Q: What does HSE give for the (11$\bar{2}$0) face of ordered Cd$_{0.8}$Zn$_{0.2}$Se in R3m (film thickness 4.2 Å)?
A: The conduction band minimum below the vacuum level is 3.49 eV.